Calculated properties

Crystal & Symmetry & Case & Functional & Remark & Isotropic ³⁵Cl hyperfine coupling a [MHz] & Axial ³⁵Cl hyperfine coupling b (A∥ = a + 2b) [MHz] \\
\hline
monoclinic ZrO2 & P21/c & C on O's site next to Cl on O's site, charge -2, spin 1/2, on the O site with 4 Zr at a mean 2.21 Å and the O site with 3 Zr at a mean 2.09 Å, about C1 symmetry, nucleus: Cl with 3 Zr at 2.41 to 2.64 Å, 2 O at 2.63 to 2.69 Å and 1 C at 2.72 Å, part of the defect, 2.41 Å from the atom with the most spin & r2SCAN on HSE06 geometries & the isotropic part lacks core polarization; in a test radical the isotropic part was over 25% off the all-electron value & -1.99 & -0.26 \\
4H-silicon carbide & - & fluorine interstitial defect next to carbon-site chlorine, 4H polytype, charge +1, spin 1/2, on the hexagonal site of C, about C1 symmetry, nucleus: Cl with 4 Si at 2.06 to 2.55 Å and 1 F at 2.18 Å, part of the defect, 2.55 Å from the atom with the most spin & DD-PBE0 on HSE06 geometries & the isotropic part lacks core polarization & 72.6 & 2.52 \\
α-Al2O3 & R-3c & Cl on O's site next to Ga on Al's site, charge 0, spin 1/2, about C1 symmetry, nucleus: Cl with 3 Al at 2.13 to 2.23 Å and 1 Ga at 2.43 Å, part of the defect, 2.43 Å from the atom with the most spin & PBEsol on HSE06 geometries & this charge is never the stable one; the isotropic part lacks core polarization; in a test radical the isotropic part was over 25% off the all-electron value & 33.5 & 4.97 \\